Calculated properties

crystal  space group  functional  energy above hull [meV/atom]  cohesive energy [eV/atom]  density [g/cm³]
CsMgPO4  P21/c  r²SCAN  0.0  5.18  3.50